Calculated properties

Crystal; System; Theory; Remark; Result
In-Ga-O in the amorphous phase (In:Ga at. ratio 3:1); "In atom (bonded to 5 O; 3.46 Å from the defect) at an O vacancy holding one H (charge +1; as H on metal; the missing O was bonded to 4 In; nearest metals In at 2.2 Å, In at 2.4 Å, In at 2.6 Å, In at 2.7 Å and Ga at 2.9 Å)"; r²SCAN; "such values missed their lab check, which had only other elements; a learned potential made the glass"; "quadrupole coupling C_Q of ¹¹⁵In -133 MHz; field-gradient asymmetry η 0.15"
In-Ga-O in the amorphous phase (In:Ga at. ratio 1:2); "In atom (with a share of the trapped electrons; neighbours O at 2.13, 2.16, 2.16 and 2.17 Å; nearest metal In at 3.06 Å; 2.77 Å from the defect) at interstitial H (charge -1; as a hydroxyl; nearest metals Ga at 2.4 Å, In at 2.8 Å, Ga at 2.9 Å, Ga at 3.1 Å and Ga at 3.4 Å)"; LAK on r2SCAN geometries; "such values missed their lab check, which had only other elements; a learned potential made the glass; metals trap two of the electrons, and in HSE06 such forms are almost never as stable as charge +1; the sign means little, as η is near 1"; "quadrupole coupling C_Q of ¹¹⁵In 152 MHz; field-gradient asymmetry η 0.88"
amorphous In-Zn oxide (In:Zn = 5:1); "In atom (bonded to 6 O; 3.92 Å from the defect) at an O vacancy (charge 0; the missing O was bonded to 3 In; nearest metals In at 1.7 Å, In at 1.8 Å, In at 2.1 Å, In at 3.5 Å and In at 3.8 Å)"; LAK on r2SCAN geometries; "such values missed their lab check, which had only other elements; a learned potential made the glass; it may ionize in a larger cell"; quadrupole coupling C_Q of ¹¹⁵In 184 MHz
In-Zn-O in the amorphous phase (In:Zn at. ratio 2:1); In atom (bonded to 5 O at 2.09 to 2.25 Å), quenched, defect-free, sample ID 8; HSE06 on r2SCAN geometries; "such values missed their lab check, which had only other elements; a learned potential made the glass; the sign means little, as η is near 1"; quadrupole coupling C_Q of ¹¹⁵In -232 MHz
amorphous In-Ga-Zn oxide (In:Ga:Zn = 3:2:1); "In atom (bonded to 6 O; 3.97 Å from the defect) at an O vacancy holding one H (charge +1; as H on metal; the missing O was bonded to 2 In, 1 Ga and 1 Zn; nearest metals In at 2.0 Å, In at 2.1 Å, Ga at 2.7 Å, Zn at 2.9 Å and Zn at 3.0 Å)"; HSE06 on r2SCAN geometries; "such values missed their lab check, which had only other elements; a learned potential made the glass"; quadrupole coupling C_Q of ¹¹⁵In -190 MHz